Compound & Space group & Case & Functional & Remark & Result \\
\hline
hexagonal hafnium germanide (Hf$_5$Ge$_3$) & P6$_3$/mcm & Mg$_\text{Hf}$ (15-fold site), 1 in 20 & r2SCAN & - & density of states within about 0.4 eV of the Fermi level 0.450 states/eV per atom \\
HfSn3S4Se4 & Cm & sheet, 2 layers & HSE06+D3 & - & calculated band gap 1.20 eV \\
KNaNbOF5 & P4/nmm & (100) surface, 6.0 Å film & r2SCAN & - & electron affinity 3.11 eV \\
rhombohedral Ba$_3$SiGe$_2$O$_9$ & R$\bar{3}$m & - & DD-PBE0 & - & calculated band gap 4.15 eV \\
orthorhombic In$_5$N$_2$PAs$_2$(100) surface & Imm2 & 5.9 Å film & HSE06 & - & electron affinity 4.19 eV \\
trigonal Mg$_6$Ir$_2$Ag intermetallic & P$\bar{3}$m1 & - & PBEsol & - & density of states within about 0.2 eV of the Fermi level 0.427 states/eV per atom \\
orthorhombic calcium copper oxide (CaCu$_2$O$_4$) & Pmna & S$_\text{O}$ (site 1 of 2), 6.25% S & DD-PBE0 & - & calculated widest gap near the Fermi level 2.239 eV; calculated gap between filled and empty levels 2.239 eV \\
monoclinic Zn$_3$Mg$_2$S$_2$Te$_3$ & Cm & neutral V$_\text{Te}$ (site 2 of 3), 30-atom cell, from the pure elements & r2SCAN & - & formation energy 2.83 eV \\
monoclinic sodium tantalum bromide (NaTaBr$_6$) & C2/m & - & LDA & doubtful & mean electron effective mass 1.24 m_e \\
cubic ScAuZnAl intermetallic & F$\bar{4}$3m & (110) surface plane, 11.4 Å film & MGGAC & - & density of states within about 0.2 eV of the Fermi level 0.357 states/eV per atom \\
tetragonal ScPd$_4$Au$_3$ intermetallic & I4/mmm & - & SevenNet-0 (machine-learned potential) & - & elastic constant C44 50.04 GPa; Poisson's ratio (Hill average) 0.400; longitudinal speed of sound in a polycrystal 3.765 km/s; transverse speed of sound in a polycrystal 1.535 km/s; elastic Debye temperature 202.2 K \\
monoclinic Ti$_2$CoIn intermetallic & C2/m & - & HSE06 & - & calculated band gap 0.00 eV \\